First-principles data

When the LaRuCoB$_2$(1 0 0) surface (No. 119) (d$_{slab}$ = 9.4 Å) is calculated with PBEsol, the density of states N(E) averaged over approximately E$_F$ ± 0.2 eV is 0.523 states/eV per atom. We ran PBEsol on Sr$_3$HfFe$_2$O$_9$ (No. 164) and found that its net magnetization is 0.4 μ_B/atom. We ran rev-vdW-DF2 on a two-dimensional crystal of Zr$_4$Se$_3$Te$_5$ (No. 6) (1L nanosheet) and found that its density of states N(E) averaged over approximately E$_F$ ± 0.2 eV is 0.277 states/eV per atom. When S substituting for Te (S$_{\mathrm{Te}}$) (6-fold site) in Nb$_3$Te$_4$ (No. 176) (substituted fraction x = 1/16) is calculated with HSE06, the density of states N(E) averaged over approximately E$_F$ ± 0.4 eV is 0.282 states/eV per atom. When Be substituting for Ni (Be$_{\mathrm{Ni}}$) in NiAl$_2$O$_4$ (No. 141) (substituted fraction x = 1/4) is calculated with r²SCAN, the spin polarization near the Fermi level is -99.98 %, the total spin moment m$_s$ of the cell is 6 μ_B and the largest local magnetic moment (spin contribution) is 1.678 μ_B. When Ca$_2$IrSn$_8$ (No. 123) is calculated with optB88-vdW, the density of states N(E) averaged over approximately E$_F$ ± 0.4 eV is 0.403 states/eV per atom. We ran M08-HX on In$_3$AlSb$_4$ (No. 42) and found that its calculated energy band gap is 3.1 eV. We ran rev-vdW-DF2 on a sheet of 1T-CrTe2 (P-3m1) (3 layers) and found that its density of states N(E) averaged over approximately E$_F$ ± 0.2 eV is 0.570 states/eV per atom, its spin polarization near the Fermi level is 55.86 % and its largest local magnetic moment (spin contribution) is 2.695 μ_B. We ran PBEsol on the β-OsP$_4$(0 0 1) surface (d$_{slab}$ = 11.7 Å) and found that its electron affinity (EA) is 4.9 eV. We ran HSE06 on a neutral In vacancy defect (Vac$_{\mathrm{In}}$) in MnAu$_5$In (No. 123) (28-atom simulation cell) (remark: doubtful) and found that its spin polarization near the Fermi level is -3.07 %. When InAl$_3$Sb$_4$ (No. 160) is calculated with N12, the calculated energy band gap is 0.7 eV. We ran PBEsol on a neutral Cr-on-As antisite (Cr$_{\mathrm{As}}$) in Cr$_3$CAs (No. 63) (30-atom simulation cell) (remark: not the ground state) and found that its density of states N(E) averaged over approximately E$_F$ ± 0.4 eV is 0.965 states/eV per atom, its spin polarization near the Fermi level is 3.00 %, its total spin moment m$_s$ of the cell is 3.378 μ_B and its largest local magnetic moment (spin contribution) is 0.847 μ_B. When PuPt2Si2 (P4/nmm) is calculated with r²SCAN (remark: not the ground state), the density of states N(E) averaged over approximately E$_F$ ± 0.2 eV is 0.700 states/eV per atom, the spin polarization near the Fermi level is 32.17 % and the largest local magnetic moment (spin contribution) is 5.021 μ_B. We ran HSE06 on Sn substituting for Nb in Nb3Mo5 (Im-3m) (1 in 12) and found that its density of states N(E) averaged over approximately E$_F$ ± 0.4 eV is 0.559 states/eV per atom. We ran r²SCAN on a neutral Pt vacancy defect (Vac$_{\mathrm{Pt}}$) (site 2 of 2) in Ti$_3$Pt$_2$NiSi$_3$ (No. 156) (supercell size: 36 atoms, reference: pure elements) and found that its formation energy is 3.4 eV. We ran LDA on the LiFeCl$_4$(1 0 0) surface (No. 82) (d$_{slab}$ = 8.4 Å) and found that its valence band maximum below the vacuum level is 7.2 eV. When a neutral Se vacancy defect (Vac$_{\mathrm{Se}}$) (site 2 of 2) in AsSeS (No. 1) (36-atom simulation cell) is calculated with LC-ωPBE, the calculated largest eigenvalue gap in the neighborhood of the Fermi level is 7.076 eV and the calculated electronic gap between occupied and empty levels is 7.076 eV. When Heusler FeCo$_2$Si is calculated with PBEsol+DMFT, the max. long-lived d moment (PM state) is 2.477 μ_B and the instantaneous d-shell moment (maximum over sites) is 2.692 μ_B. We ran r²SCAN on a neutral Si vacancy defect (Vac$_{\mathrm{Si}}$) (site 11 of 11) in Sn$_2$GeSi$_{11}$ (No. 8) (supercell size: 42 atoms, reference: pure elements) (remark: doubtful: it includes the strain energy of another functional's geometry) and found that its formation energy is 3.5 eV. We ran LDA on a two-dimensional crystal of MoSSe (No. 160) (1L nanosheet) (remark: doubtful) and found that its valence band maximum below the vacuum level is 6.3 eV. When the (100) surface of MgTe (P42/mnm) (3.9 Å film) is calculated with PBEsol, the electron affinity (EA) is 3.0 eV. We ran r²SCAN on the Mo$_2$VO$_6$(0 0 1) surface (No. 136) (d$_{slab}$ = 12.5 Å) (remark: doubtful: the cell's symmetry or starting geometry may have kept it from a lower structure) and found that its density of states N(E) averaged over approximately E$_F$ ± 0.2 eV is 0.283 states/eV per atom, its spin polarization near the Fermi level is 26.85 % and its largest local magnetic moment (spin contribution) is 1.279 μ_B. When the TiAgAl$_2$(1 1 0) surface (No. 99) (d$_{slab}$ = 4.2 Å) is calculated with r²SCAN, the surface energy γ is 1.3 J m-2. We ran PBEsol on D019 Fe$_3$Ge and found that its net magnetization is 1.6 μ_B/atom. Experimentally, Fe3Ge (P63/mmc) has a saturation moment per atom of 1.43 μB (Ni3Sn type).